Computed values

the gas-phase dissociative ionization e⁻ + Mo(cod)(CO)3 → Mo(cod)(CO)2⁺ + CO + 2 e⁻, cod: 1,5-cyclooctadiene by PBE0-D3(BJ)//ωB97X-D3(BJ) (remark: not checked against measurements) -> reaction threshold energy from thermochemistry at 0 K 8.42 eV